DFT results

According to DFT-r2SCAN, BaCa3Te4 (Cmmm) has a volume per atom of 35.5 Å^3/atom. According to HSE06+D3, CS2 (No. 64) (at p = 2 GPa) has a volume per atom of 22.9 Å^3/atom. According to MACE-MPA-0 (machine-learned potential), ordered Mg0.5Zn0.5Ge0.5Si0.5As2 (No. 82) (-1.2% uniaxial strain parallel to [110]) has a volume per atom of 23.8 Å^3/atom. At the DFT-r2SCAN level, Pt5SnSb (P4/mmm) shows a volume per atom of 17.6 Å^3/atom. At the DFT-PBEsol level, CaRhSe3 (Cmcm) shows a volume per atom of 20.2 Å^3/atom. At the SevenNet-l3i5 (machine-learned potential) level, KCeRu2O6 (No. 123) shows a volume per atom of 12.4 Å^3/atom. According to DFT-r2SCAN, ordered Rb0.5Li0.5HBrCl (No. 5) (+1.2% uniaxial strain parallel to [010]) has a volume per atom of 25.6 Å^3/atom. At the DFT (LDA) level, TiMo4 (I4/m) shows a volume per atom of 15.1 Å^3/atom. At the DFT-r2SCAN level, BaSrCa2Zn2N4 (Amm2) shows a volume per atom of 18.7 Å^3/atom. According to rev-vdW-DF2, Pt3SSe3Te2 (Cm) has a volume per atom of 21.7 Å^3/atom. At the r²SCAN+rVV10 level, NbMo2Ni (No. 166) shows a volume per atom of 15.1 Å^3/atom. At the DFT-r2SCAN level, Sn7C (No. 6) shows a volume per atom of 29.7 Å^3/atom. At the DFT-HSE06 level, FeSbO4 (I41md) shows a volume per atom of 11.0 Å^3/atom. At the AM05 level, Si3Ge2Sn (No. 119) shows a volume per atom of 23.3 Å^3/atom. At the DFT-PBEsol level, Cs2NiTe2 (No. 12) shows a volume per atom of 35.4 Å^3/atom. At the DFT-r2SCAN level, MgHf2Ni9 (No. 123) ((001) plane strained biaxially by +0.8%) shows a volume per atom of 12.3 Å^3/atom.